DFT results

According to r²SCAN+rVV10, BiOAt (#129) has an effective hole mass m_h* along the direction of largest mass of 8.82 m₀, a VB1–VB2 splitting at the VBM of 0.17 eV, a minimum energy separation to the next conduction band for states near the CBM of 0.50 eV, a minimum splitting between the top two valence bands near the VBM of 0.00 eV and a hole effective mass averaged in the layer plane of 0.36 m₀.

At the r²SCAN+rVV10 level, LiLu2Al3C4 (Pm) shows a mass density of 6.72 g cm⁻³ and an atomization energy per atom of 5.76 eV per atom.

At the r2SCAN meta-GGA level, Be(CN)₂ (#215) shows a mass density of 1.34 g cm⁻³, an energy relative to competing phases of 342 meV/atom and an atomization energy per atom of 5.86 eV per atom.

According to r²SCAN+rVV10, scandium platinum silicide (ScPt₂Si) (#63) has a flat-surface solar absorptance of 52 %, a LSPR quality factor −ε′/ε″ (λ = 633 nm) of 0.00, a power reflection coefficient at 633 nm of 47 % and a polarization-dependent reflectance difference (633 nm) of 12 points.